DFT results

Calculations on a neutral Sn antisite on the Al site (Sn(Al)) (site 1 of 2) in SnAl3Hf12 (space group P4/mmm) (32-atom host supercell, chemical potentials taken from the elemental phases) with MACE-MPA-0 (machine-learned potential) yield a ΔE_f of 0.06 eV.
With PET-MAD-S 1.6 (machine-learned potential), we obtain for a neutral Ag antisite on the Cu site (Ag(Cu)) (next to 2 Ag, 6 Cu and 4 Pd) in Cu5AgPd2 (space group I4/mmm) (32-atom host supercell, chemical potentials taken from the elemental phases) a ΔE_f of 0.30 eV.
Calculations on a neutral Ga-on-Al antisite (site 2 of 2) in GaAl2B3N6 (space group Pm) (24-atom cell, from the pure elements) with LDA (remark: doubtful: it includes the strain energy of another functional's geometry) yield a ΔE_f of 1.82 eV.
With PBEsol, we obtain for a neutral interstitial Ne atom (Ne(i)) in InZr6Hf (space group P-6m2) (24-atom host supercell, chemical potentials taken from the elemental phases) a ΔE_f of 4.38 eV.
Calculations on a neutral vacant F site (Va(F)) in durangite (AlNaAsO4F) (32-atom host supercell, chemical potentials taken from the elemental phases) with SevenNet-l3i5 (machine-learned potential) yield a ΔE_f of 5.26 eV.
With rVV10, we obtain for a neutral Zr antisite on the Hf site (Zr(Hf)) (site 2 of 4) in ZrHf4SSe9 (space group P3m1) (45-atom host supercell, chemical potentials taken from the elemental phases) a ΔE_f of -0.11 eV.
Calculations on a neutral vacant I site (Va(I)) (next to 1 Mn and 2 Pb) in Mn2PbI6 (space group C2/m) (36-atom host supercell, chemical potentials taken from the elemental phases) with BEEF-vdW (remark: doubtful: it includes the strain energy of another functional's geometry) yield a ΔE_f of 2.07 eV.
Calculations on a neutral vacant Sc site (Va(Sc)) in Ga5MoSc2 (space group I4mm) (32-atom host supercell, chemical potentials taken from the elemental phases) with r2SCAN+SOC (remark: doubtful: it includes the strain energy of another functional's geometry) yield a ΔE_f of 1.88 eV.
Calculations on a neutral vacant O site (Va(O)) (next to 2 Ti) in PbTi2Ba3O9 (space group P-3m1) (30-atom host supercell, chemical potentials taken from the elemental phases) with r2SCAN+rVV10 yield a ΔE_f of 2.12 eV.
Calculations on a neutral vacant Sb site (Va(Sb)) (3-fold site) in Sb2S2Se (space group C2/m) (30-atom host supercell, chemical potentials taken from the elemental phases) with LDA (remark: doubtful: it includes the strain energy of another functional's geometry) yield a ΔE_f of 2.76 eV.
With PBEsol, we obtain for a neutral vacant Mg site (Va(Mg)) (site 3 of 3) in RuMg3 (space group I4/mmm) (32-atom simulation cell, Ru-rich chemical potentials) a ΔE_f of 1.31 eV.
With r2SCAN+rVV10, we obtain for a neutral vacant Se site (Va(Se)) (site 3 of 6) in W3TaS2Se6 (space group Pm) (24-atom host supercell, chemical potentials taken from the elemental phases) a ΔE_f of 2.74 eV.
Calculations on a neutral vacant Sc site (Va(Sc)) in BiZrSc (space group I4/mmm) (30-atom host supercell, chemical potentials taken from the elemental phases) with BEEF-vdW (remark: doubtful: it includes the strain energy of another functional's geometry) yield a ΔE_f of 1.30 eV.
Calculations on a neutral vacant Sn site (Va(Sn)) (site 4 of 4) in Sn4ZrS2Se8 (space group P3m1) (45-atom host supercell, chemical potentials taken from the elemental phases) with PBEsol (remark: doubtful: it includes the strain energy of another functional's geometry) yield a ΔE_f of 4.46 eV.
Calculations on a neutral P vacancy in CaCdPH (space group P63mc) (32-atom cell, from the pure elements) with r2SCAN (remark: doubtful) yield a ΔE_f of 2.85 eV.
Calculations on a neutral Ir antisite on the Cu site (Ir(Cu)) in Ga2CuIr2MnTi2 (space group P-4m2) (32-atom host supercell, chemical potentials taken from the elemental phases) with r2SCAN yield a ΔE_f of -0.89 eV.
With PBEsol, we obtain for a neutral Si antisite on the Pt site (Si(Pt)) (site 1 of 2) in Pt4HfScSi2 (space group Amm2) (32-atom host supercell, chemical potentials taken from the elemental phases) a ΔE_f of 1.81 eV.
Calculations on a neutral vacant Ge site (Va(Ge)) in CaLi2Ge (space group Fm-3m) (64-atom host supercell, chemical potentials taken from the elemental phases) with vdW-DF-cx (remark: doubtful: it includes the strain energy of another functional's geometry) yield a ΔE_f of 4.36 eV.
Calculations on a neutral vacant Cr site (Va(Cr)) in Cr4Mo5 (space group I4/mmm) (27-atom simulation cell, Cr-rich chemical potentials) with SevenNet-l3i5 (machine-learned potential) yield a ΔE_f of 2.57 eV.
Calculations on a neutral vacant Si site (Va(Si)) (next to 1 Ge and 3 Sn) in Si2GeSn (space group P-3m1) (32-atom host supercell, chemical potentials taken from the elemental phases) with PET-OMat-S (machine-learned potential) yield a ΔE_f of 1.27 eV.
With PBEsol, we obtain for a neutral vacant Te site (Va(Te)) (site 1 of 6) in Zn7SeTe6 (space group R3m) (42-atom host supercell, chemical potentials taken from the elemental phases) a ΔE_f of 3.15 eV.
Calculations on a neutral vacant Zr site (Va(Zr)) (site 5 of 5) in Al3Zr12Hf (space group P4/mmm) (32-atom host supercell, chemical potentials taken from the elemental phases) with rMS-RPBEl (remark: doubtful: it includes the strain energy of another functional's geometry) yield a ΔE_f of 2.32 eV.
With HSE06, we obtain for a neutral P-on-As antisite (site 1 of 2) in Ga4P3As (space group R3m) (48-atom cell, from the pure elements) (remark: doubtful: it includes the strain energy of another functional's geometry) a ΔE_f of -0.19 eV.
With r2SCAN, we obtain for a neutral Ga vacancy (5-fold site) in Sr2Au4Ga3Al (space group P-4m2) (30-atom cell, from the pure elements) a ΔE_f of 1.17 eV.
Calculations on a neutral Te antisite on the Hg site (Te(Hg)) in CdHgSeTe (space group R3m) (28-atom host supercell, chemical potentials taken from the elemental phases) with PBEsol yield a ΔE_f of 1.65 eV.
With PBEsol, we obtain for a neutral vacant Sc site (Va(Sc)) (next to 1 Cu, 4 Ir, 3 Mg and 6 Sc) in CuIr2Sc4Mg (space group R-3m) (32-atom host supercell, chemical potentials taken from the elemental phases) a ΔE_f of 1.00 eV.
With r2SCAN+D3(BJ)-ATM, we obtain for a neutral O vacancy (site 4 of 4) in Cs2V5O13 (space group I4mm) (40-atom cell, from the pure elements) (remark: doubtful: it includes the strain energy of another functional's geometry) a ΔE_f of 5.46 eV.
Calculations on a neutral vacant In site (Va(In)) in InPtZr6 (space group Pm-3) (32-atom host supercell, chemical potentials taken from the elemental phases) with r2SCAN+SOC (remark: doubtful: it includes the strain energy of another functional's geometry) yield a ΔE_f of 4.02 eV.
With SevenNet-l3i5+D3(BJ) (machine-learned potential), we obtain for a neutral vacant Te site (Va(Te)) (site 2 of 7) in Zn5Cd2Te7 (space group R3m) (42-atom host supercell, chemical potentials taken from the elemental phases) a ΔE_f of 2.96 eV.
Calculations on a neutral Zn antisite on the Pd site (Zn(Pd)) (site 1 of 7) in ZnPd14As (space group Amm2) (32-atom host supercell, chemical potentials taken from the elemental phases) with OFR2 (remark: doubtful: it includes the strain energy of another functional's geometry) yield a ΔE_f of -1.34 eV.
Calculations on a neutral interstitial H atom (H(i)) in HfSeTe (space group C2/m) (36-atom host supercell, chemical potentials taken from the elemental phases) with r2SCAN+D3(BJ) yield a ΔE_f of 1.05 eV.
Calculations on a neutral Cu antisite on the Al site (Cu(Al)) (next to 3 Cu) in Al3CuY3 (space group P-1) (28-atom host supercell, chemical potentials taken from the elemental phases) with PBEsol yield a ΔE_f of 0.81 eV.